Simulation summary

When Ca5NbO6 (C2/m) is calculated with DFT (PBEsol) (remark: doubtful: a missing or small moment may come from starting with too little spin, or none), the DOS near EF (about ±0.4 eV) is 0.474 states/eV per atom.
We ran WC on barium monosilicide (Pnma) and found that its DOS near EF (about ±0.4 eV) is 0.483 states/eV per atom.
We ran DFT (r2SCAN) on WAl5 (P6322) and found that its DOS near EF (about ±0.4 eV) is 0.173 states/eV per atom.
When Ag4Sn (I4/m) is calculated with vdW-DF-cx, the DOS near EF (about ±0.4 eV) is 0.288 states/eV per atom.
We ran BEEF-vdW on Sc4Fe3RuIn4 (Imm2) and found that its DOS near EF (about ±0.4 eV) is 0.754 states/eV per atom, its spin polarization near the Fermi level is -38.66 % and its max. atomic spin moment ms is 1.685 Bohr magnetons.
We ran r2SCAN+SOC on ZrTiTa4Mo6 (C2/m) and found that its DOS near EF (about ±0.4 eV) is 1.007 states/eV per atom.
When GaAl5N5As (Cm) is calculated with r2SCAN+SOC, the DOS near EF (about ±0.4 eV) is 0.039 states/eV per atom.
We ran rev-vdW-DF2 on Sc2ZnIn (P4/mmm) and found that its DOS near EF (about ±0.4 eV) is 0.711 states/eV per atom.